Simulation summary

| Compound | Space group | System | Theory | Remark | Result |
|---|---|---|---|---|---|
| pair of neutral He and Al atoms in vacuum | - | lowest electronic state found, spin-unrestricted | scalar-relativistic r²SCAN | - | twice the total spin projection (2S_z) at 2 Å 1; twice the total spin projection (2S_z) at 2.2 Å 1; twice the total spin projection (2S_z) at 2.4 Å 1; twice the total spin projection (2S_z) at 2.6 Å 1; twice the total spin projection (2S_z) at 2.8 Å 1 |
| the (221) twin boundary in MnP-type NiSi | - | - | DFT (PBEsol) | not checked against measurements; a lower structure may exist | E$_{GB}$ 1.133 J/m2 |
| the gas-phase reaction WCl5(NH3) → WCl5 + NH3 | - | - | PBE0-D3(BJ) | - | initial-state W-N bond length for the ligand that is lost 2.258 Å; total Wiberg-Mayer bond order to the dissociating ligand 0.40; relaxed force constant (1/compliance constant) of the scissile bond 135 N/m; Bader charge of the leaving ligand in the reactant 0.15 e; electronic bond dissociation energy without fragment relaxation 170 kJ mol⁻¹ |
| pair of neutral Co and As atoms in vacuum | - | lowest electronic state found, spin-unrestricted | scalar-relativistic ωB97M-V | unlike r2SCAN's | twice the total spin projection (2S_z) at 0.4 Å 0.00; twice the total spin projection (2S_z) at 0.45 Å 0.00; twice the total spin projection (2S_z) at 2 Å 2 |
| β-silicon nitride | P6$_{3}$/m | complex of Si-site Hf and Si-site C, charge -1, C1 but nearly Cs symmetry, local vibrational mode: the only one, mainly a stretch of N-C | r2SCAN meta-GGA | - | wave number within the harmonic approximation 1267 1/cm; harmonic vibrational wavenumber after ¹²C → ¹³C isotopic substitution of the defect's C 1240 1/cm; mode wavenumber in the harmonic approximation (one N 1.38 Å from the defect's C labelled as ¹⁵N rather than ¹⁴N) 1250 1/cm |
| amorphous mixed oxide of indium, gallium and zinc in the atomic proportions 2:1:1 | - | Zn atom (bonded to 4 O; 3.08 Å from the defect) at an O vacancy holding one H (charge +1; as H on metal; the missing O was bonded to 1 In and 2 Ga; nearest metals In at 1.9 Å, Ga at 2.4 Å, Ga at 2.7 Å, Zn at 3.2 Å and Zn at 3.3 Å) | r2SCAN meta-GGA | not checked against measurements; a learned potential made the glass; without the cell's charged background, about 0.2 eV higher per unit of positive charge; with the core hole its sign may differ | Zn 1s binding energy shift in the initial-state approximation, relative to the Zn mean in the pristine film -0.33 eV; initial-state chemical shift of the Zn 1s XPS binding energy from the same atom's defect-free value -0.10 eV |
| amorphous mixed oxide of indium, gallium and zinc in the atomic proportions 2:2:1 | - | In atom (bonded to 5 O at 2.03 to 2.21 Å), defect-free, quenched sample 6 | r2SCAN meta-GGA | such values missed their lab check, which had only other elements; a learned potential made the glass | ¹¹⁵In quadrupolar coupling constant C_Q 333 MHz; EFG tensor asymmetry 0.78 |
| the aqueous cleavage of the Si-H bond of Si(AsH2)(SiH3)(OH)-H (a cluster model of silicon with arsenic) by HF | - | 3 further explicit waters, etchant at 1 mol/L, associative path | B3LYP-D4/C-PCM | this method missed its lab check | G(top) − G(bottom) at 25 °C for the two points that set the ωB97M-V barrier 74.5 kJ mol⁻¹ |
| cobalt monosilicide (CoSi) | P2$_{1}$3 | isolated [110] nanowire with a diameter of 1 nm, made, 46 atoms per repeat, as Co23Si23 | PBEsol on rescaled r²SCAN geometries | this method missed its lab check on elements' work functions | work function 4.67 eV |
| wurtzite gallium nitride | P6$_{3}$mc | interstitial Mo atom, net spin 0 μB at charge +4 and 1 μB at charge +3, in a metastable form at charge +3 | r2SCAN meta-GGA | a lower electronic state was found; this method missed its lab check | (+4/+3) defect level above the top of the valence band 0.50 eV; (+4/+3) defect level below the bottom of the conduction band 1.87 eV |
| solid Ni(hfac)2(thf)2 | - | molecular crystal, space group P42/mnm, 2 formula units per primitive cell | PBE0-D4//rev-vdW-DF2 | the same calculation in rev-vdW-DF2 missed its lab check on differences between like compounds | ΔE$_{sub}$ (static, no vibrations) 92.5 kJ mol⁻¹; subl. enthalpy (298 K, ΔE$_{static}$ − 2RT approximation) 87.5 kJ mol⁻¹; dispersion component (D4) of the static energy of sublimation 126.2 kJ mol⁻¹ |
| silver (Ag) | Fm$\bar{3}$m | As_Ag at the ISF on the (111) plane, relative to its site in the bulk | r²SCAN (VASP) | not checked against measurements | site energy at 1.2 Å from the fault center (hexagonal stacking) -0.044 eV; segregation energy in a cubic-stacked layer 3.6 Å from the fault centre -0.019 eV; segregation energy in a cubic-stacked layer 5.9 Å from the fault centre -0.006 eV; segregation energy in a cubic-stacked layer 10.7 Å from the fault centre -0.001 eV |
| amorphous InGaZnO4 | - | O atom (bonded to 1 Ga and 3 Zn; 3.14 Å from the defect) at interstitial H (charge +1; as a hydroxyl; nearest metals Ga at 2.5 Å, Ga at 2.6 Å, In at 2.6 Å, Ga at 2.9 Å and Zn at 3.1 Å) | r2SCAN meta-GGA | such values missed their lab check; a learned potential made the glass | nuclear quadrupole coupling constant C_Q of ¹⁷O 3.35 MHz; EFG tensor asymmetry 0.35 |
| Mo_Zr defect in a free-standing 1T-ZrS$_{2}$ monolayer | - | - | HSE06 hybrid DFT | a charge is only barely stable | maximum stable defect charge q$_{max}$ 2 e; q$_{min}$ (stable charge states) -1 e |
| densified non-crystalline SiO$_{2}$ | - | one Ne atom, at one cell's bottleneck, in a ring of 8 Si and 8 O atoms, centred 2 Å from the nearest atom of the undisturbed glass, closest contact Ne to O 2.31 Å | r²SCAN+rVV10 | not checked against measurements; the glass is a bond-switching model | gas permeation barrier, taken as the maximum insertion energy along the easiest path through the glass with respect to the free gas 0.48 eV; diffusion energy barrier ΔE$_{diff}$ (top of the easiest pathway through the glass, with the lowest-energy site as zero) 0.66 eV; permeation-barrier zero-point correction ΔE$_{ZPE}$ 0.03 eV |
| monoclinic gallium oxide | - | complex of an O self-interstitial and an interstitial H atom, charge +1, on the O site with 3 Ga at 1.84 to 1.94 Å | r2SCAN meta-GGA | - | atoms-in-molecules (AIM) charge of one gallium atom 3.4 Å from the defect's center 2.00 e; atoms-in-molecules (AIM) charge of one gallium atom 3.5 Å from the defect's center 2.01 e; atoms-in-molecules (AIM) charge of one oxygen atom 3.5 Å from the defect's center -1.30 e |